Computed values

Rh2Sn3 [P6_3/mmc]; PET-MAD-S 1.6 (machine-learned potential); lowest ω_opt(Γ) (< 0 if imaginary) 57.20 cm^-1